With ωB97M-V//PBE0-D3(BJ), we obtain for the gas-phase reaction AlEt3(CO) → AlEt3 + CO (remark: this method missed its lab check) a BDE at 298 K of 29.1 kJ mol⁻¹, a reaction free energy at 298 K and 1 bar of -12 kJ mol⁻¹, a reaction free energy at 500 K and 1 bar of -41 kJ mol⁻¹ and a reaction free energy at 700 K and 1 bar of -70 kJ mol⁻¹.

With CCSD(T)//PBE0-D3(BJ), we obtain for the gas-phase reaction PdI → Pd + I (remark: not checked against measurements) a BDE at 298 K of 191.1 kJ mol⁻¹.

With r²SCAN-D4//PBE0-D3(BJ), we obtain for the gas-phase reaction GeCl4(C2H4) → GeCl4 + C2H4 (remark: not checked against measurements; a ligand is only loosely held) a BDE at 298 K of 4.5 kJ mol⁻¹.

Calculations on the gas-phase reaction Hf(NH2)(OMe)3 → Hf(OMe)3 + NH2 with ωB97M(2)//PBE0-D3(BJ) (remark: not checked against measurements) yield a BDE at 298 K of 427.9 kJ mol⁻¹.